Crystal  System  Method  Remark  Total energy relative to the ferroelectric orthorhombic (Pca2_1) film [meV per formula unit]
tetragonal (P42/nmc) phase of ZrO<sub>2</sub> doped with Ba on 3.12% of cation sites, with 1.56% of the O sites vacant for charge compensation  polar-phase (001) in-plane lattice, ε<sub>∥</sub> = -3%, this phase in its lowest-energy epitaxial orientation, single quasirandom Zr<sub>31</sub>BaO<sub>63</sub> supercell  DFT (PBEsol)  the same calculation in r2SCAN+rVV10 missed its lab check  3.2